First-principles data

crystal	method	remark	segregation energy from its most stable site in bulk Al (negative if bound) [eV]
Ti diffusion along the Σ5 (210)[001] symmetric tilt grain boundary in fcc Al	RPBE	the same calculation in r2SCAN missed its lab check	-0.11